Calculated properties

NH2 adsorbed on Ru(0001) precovered with 1.9 chd per nm², 1.59 nm² cell, chd: 1,3-cyclohexadiene | optB88-vdW//rev-vdW-DF2 (remark: the same calculation in rev-vdW-DF2 missed its lab check on clean surfaces) | formation energy relative to NH3(g) and H2(g) -0.68 eV
fluorine incorporated in place of oxygen in the amorphous InGaZnO4 network, host O site (original neighbors: Ga 1.86 Å, Zn 1.97 Å, In 2.21 Å), Fermi level: CBM, references: 1/2 F2, 1/2 O2 | DFT-HSE06 (remark: a learned potential made the glass; not checked against measurements; one site in one model; includes a lasting rearrangement of the glass) | formation energy of the defect in the -1 charge state 0.95 eV
OH/Mo(321) | optB88-vdW//rev-vdW-DF2 (remark: the same calculation in rev-vdW-DF2 missed its lab check) | formation energy relative to H2O(g) and H2(g) -1.86 eV